Calculated properties

B20 MnSi in P213, (111) surface, ending in half a plane of Si over Mn and, on the other side, ending in half a plane of Si over 3 Mn / DFT (r2SCAN) / averaged surface energy E_surf: 2.07 J/m² / mean direction-averaged surface stress (tensile positive): 0.8 N/m
tetragonal ordered Mg0.75Cd0.25Te (100) surface in P-4m2, Mg2Te2-terminated, with MgCdTe2 beneath, from the bulk band edges / hybrid DFT (HSE06) / EA: 3.4 eV